Computed values

monoclinic NbWSiC3 (Cm) / PBEsol+DMFT / calculated band gap: 0.00 eV
tetragonal Ta3TiVC5 (I4mm) / r2SCAN+SOC / calculated band gap: 0.00 eV
(001)-oriented orthorhombic GaAl2PAs2 surface (Immm), thickness t = 17.0 Å / v2-sregTM / calculated band gap: 0.00 eV
(110)-oriented ThSi2-type YSi2 surface (I41/amd), thickness t = 5.5 Å / rev-vdW-DF2 / calculated band gap: 0.00 eV [experiment: bulk YSi2 (phase not stated): band gap 0 eV (metallic, no gap)]
HgSnS (P21/m), (010) surface, 11.9 Å film / PBEsol+D3(BJ) (remark: doubtful: the gap is so narrow that the bands may be crossed or inverted) / calculated band gap: 0.07 eV
VIr3 (P63/mmc), (0001) surface, 8.6 Å film / BLYP / calculated band gap: 0.00 eV
tetragonal FeCo4Ga5 (P4/mmm) / N12 / calculated band gap: 0.00 eV
rhombohedral GaAl4N2As3 (R3m) / vdW-DF3-opt2 / calculated band gap: 0.00 eV
rhombohedral Sn2PtS6 (R-3) / DFT (LDA) / calculated band gap: 1.56 eV
(100)-oriented orthorhombic Ga2BN2P surface (Imm2), thickness t = 9.6 Å / DFT-HSE06 / calculated band gap: 2.56 eV
(001)-oriented monoclinic V4W5 surface (C2/m), thickness t = 13.0 Å / DFT-PBEsol / calculated band gap: 0.00 eV
Mg3Pt2PdGa3 (P-62m), (10-10) surface, 6.0 Å film / DFT-r2SCAN / calculated band gap: 0.00 eV
Y3Sb2Te, (10-10) film, about 11 Å thick ({211} on the underlying cubic axes), with Sc for the outermost Y / rev-vdW-DF2 / calculated band gap: 0.00 eV
(110)-oriented tetragonal Ca4Ga2N surface (I41/amd), thickness t = 8.4 Å / HISS / calculated band gap: 0.00 eV
(11-20)-oriented hexagonal Y2TeS surface (P63/mmc), thickness t = 8.0 Å / DFT-HSE06 / calculated band gap: 0.00 eV
hexagonal WCr2 (P63/mmc) / DFT-HSE06 / calculated band gap: 0.00 eV